r2SCAN gives NbN (niobium nitride) (Fm-3m) (remark: doubtful) a N(E) within ~0.2 eV of EF of 0.460 states/eV per atom.